Computed values

Compound	Space group	System	Theory	Remark	Electron affinity [eV]
AlAgO$_{2}$	I$\bar{4}$2d	(110) surface, 7.0 Å film	PBEsol	-	4.71
ordered GaP$_{0.5}$As$_{0.5}$	P2$_{1}$/m	(010) surface, 5.9 Å film	HSE12	-	4.58
Mg3Bi2	R-3c	(0001) surface, 17.2 Å film	MS-PBEl	-	4.67
Pb$_{3}$SSe$_{2}$	C2/c	(010) surface, 12.8 Å film	r2SCAN	-	3.43
MgZn4S3Te2	R3m	(11-20) surface, 6.0 Å film	PBEsol	-	3.47
FrICl2	R-3m	(11-20) surface, 9.5 Å film	PBEsol	-	3.66
Zr3TiS8	-	neutral Zr vacancy in a sheet, 36-atom cell	LDA	-	5.66
ordered GaP$_{0.75}$Sb$_{0.25}$	Cm	(010) surface, 7.9 Å film	HSE06	-	3.85
AlAgMg$_{2}$Se$_{4}$	I$\bar{4}$2m	(100) surface, 11.9 Å film	r2SCAN	-	4.55
B$_{2}$NP	R3m	(11$\bar{2}$0) surface, 7.3 Å film	HSE06	-	4.38
double perovskite TiNiLa$_{2}$O$_{6}$	-	(010) surface, 11.1 Å film	HSE06	-	2.40
LiCeCu2P2	-	(11-20) film, about 8 Å thick, with La for the outermost Ce	r2SCAN	-	3.18
RaLi$_{2}$SiS$_{4}$	I$\bar{4}$2m	(100) surface, 9.9 Å film	PBEsol	-	3.26
ordered W$_{0.5}$Mo$_{0.5}$O$_{3}$	Pm	freestanding sheet, 2 layers	LAK	doubtful	8.17
ZnHgBeTe$_{3}$	Imm2	(010) surface, 4.3 Å film	sX-LDA	-	3.45
AgBaP	P6$_{3}$/mmc	(11$\bar{2}$0) surface, 6.6 Å film	PBEsol	-	3.47